At the r²SCAN+rVV10 level, tetragonal ZnMnTe2 (P-4m2) shows a centroid of the Zn-projected phonon DOS of 135 cm-1, a centroid of the Mn-projected phonon DOS of 161 cm-1 and a centroid of the Te-projected phonon DOS of 108 cm-1.

At the r2SCAN meta-GGA level, FeB-type zirconium monogermanide shows a centroid of the Zr-projected phonon DOS of 172 cm-1 and a centroid of the Ge-projected phonon DOS of 183 cm-1.

According to r²SCAN+U, tetragonal Y2MnO4(AsO4) (I-4m2) has a centroid of the Y-projected phonon DOS of 187 cm-1, a centroid of the Mn-projected phonon DOS of 378 cm-1, a centroid of the As-projected phonon DOS of 339 cm-1 and a centroid of the O-projected phonon DOS of 443 cm-1.

At the r²SCAN+rVV10 level, tetragonal ordered CdGe0.5Si0.5As2 (I-4) shows a centroid of the Cd-projected phonon DOS of 101 cm-1, a centroid of the Ge-projected phonon DOS of 188 cm-1, a centroid of the Si-projected phonon DOS of 334 cm-1 and a centroid of the As-projected phonon DOS of 176 cm-1.

According to r²SCAN+rVV10, rhombohedral tungsten(IV) telluride (R3m) has a centroid of the W-projected phonon DOS of 147 cm-1 and a centroid of the Te-projected phonon DOS of 144 cm-1.

According to r²SCAN+rVV10, monoclinic SrIrCl6 (C2/c) has a centroid of the Sr-projected phonon DOS of 89 cm-1, a centroid of the Ir-projected phonon DOS of 145 cm-1 and a centroid of the Cl-projected phonon DOS of 196 cm-1.

According to r2SCAN meta-GGA, tetragonal dilithium oxide (P4_2/mnm) has a centroid of the Li-projected phonon DOS of 454 cm-1 and a centroid of the O-projected phonon DOS of 378 cm-1.

At the r2SCAN meta-GGA level, NaZn13-type BaCu13 shows a centroid of the Ba-projected phonon DOS of 97 cm-1 and a centroid of the Cu-projected phonon DOS of 160 cm-1.

At the r2SCAN meta-GGA level, PdPtS2 (Pmna) shows a centroid of the Pd-projected phonon DOS of 156 cm-1, a centroid of the Pt-projected phonon DOS of 123 cm-1 and a centroid of the S-projected phonon DOS of 345 cm-1.

According to r2SCAN meta-GGA, tetragonal HfTi2Pd4Sb4 (I-42m) has a centroid of the Hf-projected phonon DOS of 126 cm-1, a centroid of the Ti-projected phonon DOS of 212 cm-1, a centroid of the Pd-projected phonon DOS of 150 cm-1 and a centroid of the Sb-projected phonon DOS of 138 cm-1.

According to r2SCAN meta-GGA, rhombohedral MgSc2SnO6 (R3) has a centroid of the Mg-projected phonon DOS of 310 cm-1, a centroid of the Sc-projected phonon DOS of 287 cm-1, a centroid of the Sn-projected phonon DOS of 210 cm-1 and a centroid of the O-projected phonon DOS of 440 cm-1.

According to r²SCAN+U, MgFe(CO3)2 (P-1) has a centroid of the Mg-projected phonon DOS of 311 cm-1, a centroid of the Fe-projected phonon DOS of 197 cm-1, a centroid of the C-projected phonon DOS of 1023 cm-1 and a centroid of the O-projected phonon DOS of 540 cm-1.

At the r2SCAN meta-GGA level, A15 trichromium silicide shows a centroid of the Cr-projected phonon DOS of 265 cm-1 and a centroid of the Si-projected phonon DOS of 353 cm-1.

According to r²SCAN+U, quadruple perovskite CaCu3Mn4O12 (Im-3) has a centroid of the phonon DOS of 384 cm-1, a Debye temperature Θ_D based on the mean phonon frequency ⟨ω⟩ of 737 K, a widest gap in the phonon density of states of 10 cm-1, a zero-point vibrational energy (ZPVE) of 71.4 meV per atom and a specific isochoric heat capacity c_v at T = 298 K of 0.577 kJ/(kg K).

According to r2SCAN meta-GGA, monoclinic samarium orthoniobate (C2/c) has a centroid of the Sm-projected phonon DOS of 142 cm-1, a centroid of the Nb-projected phonon DOS of 264 cm-1 and a centroid of the O-projected phonon DOS of 434 cm-1.

According to r²SCAN+rVV10, CrV2Se2S4 (Pc) has a centroid of the Cr-projected phonon DOS of 260 cm-1, a centroid of the V-projected phonon DOS of 250 cm-1, a centroid of the Se-projected phonon DOS of 165 cm-1 and a centroid of the S-projected phonon DOS of 270 cm-1.

According to r²SCAN+rVV10, alpha-NaFeO2-type KBiSe2 has a centroid of the K-projected phonon DOS of 120 cm-1, a centroid of the Bi-projected phonon DOS of 72 cm-1 and a centroid of the Se-projected phonon DOS of 117 cm-1.

At the r²SCAN+rVV10 level, (C8H14N2)Br2 (P-1) shows a centroid of the C-projected phonon DOS of 853 cm-1, a centroid of the H-projected phonon DOS of 1715 cm-1, a centroid of the N-projected phonon DOS of 688 cm-1 and a centroid of the Br-projected phonon DOS of 77 cm-1.

According to r²SCAN+U, monoclinic lutetium nickelate (P2_1/c) has a centroid of the phonon DOS of 347 cm-1, a Debye temperature Θ_D based on the mean phonon frequency ⟨ω⟩ of 665 K, a widest gap in the phonon density of states of 0 cm-1, a zero-point vibrational energy (ZPVE) of 64.5 meV per atom and a specific isochoric heat capacity c_v at T = 298 K of 0.344 kJ/(kg K).

According to r2SCAN meta-GGA, monoclinic La5Pt2O12 (C2/m) has a centroid of the phonon DOS of 304 cm-1, a Debye temperature Θ_D based on the mean phonon frequency ⟨ω⟩ of 583 K, a widest gap in the phonon density of states of 0 cm-1, a zero-point vibrational energy (ZPVE) of 56.5 meV per atom and a specific isochoric heat capacity c_v at T = 298 K of 0.303 kJ/(kg K).

At the r2SCAN meta-GGA level, Bi2TeO6 (P21/c) shows a centroid of the Bi-projected phonon DOS of 102 cm-1, a centroid of the Te-projected phonon DOS of 253 cm-1 and a centroid of the O-projected phonon DOS of 430 cm-1.

According to r2SCAN meta-GGA, orthorhombic BaPtH4 (Immm) has a centroid of the Ba-projected phonon DOS of 81 cm-1, a centroid of the Pt-projected phonon DOS of 88 cm-1 and a centroid of the H-projected phonon DOS of 1126 cm-1.

According to r2SCAN meta-GGA, NiPd3S4 (P42/m) has a centroid of the phonon DOS of 244 cm-1, a Debye temperature Θ_D based on the mean phonon frequency ⟨ω⟩ of 468 K, a widest gap in the phonon density of states of 78 cm-1, a zero-point vibrational energy (ZPVE) of 45.4 meV per atom and a specific isochoric heat capacity c_v at T = 298 K of 0.345 kJ/(kg K).

According to r²SCAN+U, orthorhombic SmVO3 has a centroid of the Sm-projected phonon DOS of 134 cm-1, a centroid of the V-projected phonon DOS of 310 cm-1 and a centroid of the O-projected phonon DOS of 420 cm-1.

According to r²SCAN+rVV10, monoclinic (O2)SnF5 (C2) has a centroid of the Sn-projected phonon DOS of 206 cm-1, a centroid of the O-projected phonon DOS of 447 cm-1 and a centroid of the F-projected phonon DOS of 283 cm-1.

According to r2SCAN meta-GGA, tetragonal PrZn2Al2 (I4/mmm) has a centroid of the Pr-projected phonon DOS of 109 cm-1, a centroid of the Zn-projected phonon DOS of 151 cm-1 and a centroid of the Al-projected phonon DOS of 240 cm-1.

At the r²SCAN+rVV10 level, hexagonal KPb2(CO3)2F (P6_3/mmc) shows a centroid of the K-projected phonon DOS of 153 cm-1, a centroid of the Pb-projected phonon DOS of 73 cm-1, a centroid of the C-projected phonon DOS of 989 cm-1, a centroid of the O-projected phonon DOS of 472 cm-1 and a centroid of the F-projected phonon DOS of 192 cm-1.

At the r2SCAN meta-GGA level, rhombohedral MgIn2TiO6 (R3) shows a centroid of the Mg-projected phonon DOS of 318 cm-1, a centroid of the In-projected phonon DOS of 169 cm-1, a centroid of the Ti-projected phonon DOS of 310 cm-1 and a centroid of the O-projected phonon DOS of 435 cm-1.

At the r2SCAN meta-GGA level, tetragonal Ca2Sc2Si2O (I4/mmm) shows a centroid of the phonon DOS of 233 cm-1, a Debye temperature Θ_D based on the mean phonon frequency ⟨ω⟩ of 447 K, a widest gap in the phonon density of states of 28 cm-1, a zero-point vibrational energy (ZPVE) of 43.4 meV per atom and a specific isochoric heat capacity c_v at T = 298 K of 0.641 kJ/(kg K).

At the r2SCAN meta-GGA level, tetragonal BaSrTiO4 (I4mm) shows a centroid of the Ba-projected phonon DOS of 119 cm-1, a centroid of the Sr-projected phonon DOS of 125 cm-1, a centroid of the Ti-projected phonon DOS of 298 cm-1 and a centroid of the O-projected phonon DOS of 362 cm-1.

According to r2SCAN meta-GGA, Ca2ZrTiGe2O10 (P-1) has a centroid of the Ca-projected phonon DOS of 194 cm-1, a centroid of the Zr-projected phonon DOS of 223 cm-1, a centroid of the Ti-projected phonon DOS of 305 cm-1, a centroid of the Ge-projected phonon DOS of 300 cm-1 and a centroid of the O-projected phonon DOS of 445 cm-1.

According to r²SCAN+rVV10, zinc-blende CdTe (F-43m) has a centroid of the Cd-projected phonon DOS of 95 cm-1 and a centroid of the Te-projected phonon DOS of 107 cm-1.